Computed values

When a S–Cu defect pair (S_{O}–Cu_{i}) in m-hafnium oxide (charge -1, on the O site with 3 Hf at 2.04 to 2.14 Å) is calculated with r2SCAN meta-GGA, the Bader charge on a single Hf atom at 2.2 Å from the defect centre, the lower of 2 distinct values there is 2.38 e, the q_Bader(Hf) for one atom 2.2 Å from the defect center (higher of 2 distinct values at this distance) is 2.50 e, the net atomic charge from Bader analysis for one Hf atom 2.4 Å from the center of the defect is 2.57 e, the net atomic charge from Bader analysis for one O atom 2.6 Å from the center of the defect is -1.31 e, the Bader charge on a single O atom at 2.7 Å from the defect centre, the lower of 2 distinct values there is -1.36 e and the q_Bader(O) for one atom 2.7 Å from the defect center (higher of 2 distinct values at this distance) is -1.30 e.
When Hf migration by the vacancy mechanism in TaC in Fm-3m (on Ta's site, paired with a vacancy of Ta) is calculated with r2SCAN meta-GGA, the QTAIM (Bader) net atomic charge of Hf at the saddle point is 1.99 e, the Hf magnetic moment at the saddle point is 0 μB, the relaxation volume at the saddle point is 6.0 Å3 and the shortest Hf–C separation in the transition-state geometry is 2.00 angstrom.